DFT results

Task: estimate the r2SCAN result for SrSn4Se2S3 (Imm2).
Answer: formation energy -0.80 eV/atom

Task: estimate the HSE06 result for ZrNbMoIr (F4̄3m).
Answer: formation energy -0.56 eV/atom

Q: What does PBE0-1/3 give for Co4As4SeS3 (R3)?
A: The B0 is 137 GPa.

Q: What does SCAN+rVV10 give for La₆Zn₄AlGa (I4/mmm)?
A: The cell volume per atom is 26.2 Å^3/atom.

Q: What does HSE06 give for BeZn₄S₄Te (R3m) (-1.2% [112̄0] uniaxial strain)?
A: The mean lateral strain ε_lat is 0.330 %.

Task: estimate the PET-OMat-S (machine-learned potential) result for Al₅N₂PAs₂ (R3m).
Answer: B0 89 GPa

Q: What does r²SCAN+SOC give for HfTiTa₆Si₄ (Amm2)?
A: The near-Fermi-level density of states (DOS, window half-width ≈ 0.4 eV) is 0.529 states/eV per atom.

Task: estimate the r2SCAN result for GeSiO4 (Cmmm) (at 3 GPa) (remark: without LO-TO splitting).
Answer: highest Γ-point phonon frequency 920 cm^-1

Q: What does PBEsol give for Sc3AsS2 (Immm) (remark: without LO-TO splitting)?
A: The highest Γ-point phonon frequency is 315 cm^-1.

Q: What does PBEsol give for aluminium oxide (Al₂O₃) (R3m) (biaxially strained by +3% in the (0001) plane, cell otherwise fixed)?
A: The strain energy is 28.30 meV/atom and the average in-plane stress (tensile positive) is 15.61 GPa.

Q: What does r2SCAN give for SrRuTeO6 (P312) (-1.6% uniaxial strain along [0001]) (remark: without LO-TO splitting)?
A: The highest Γ-point phonon frequency is 677 cm^-1.

Q: What does PBEsol give for Ni₂AgSn (Cmcm)?
A: The formation energy is -0.08 eV/atom.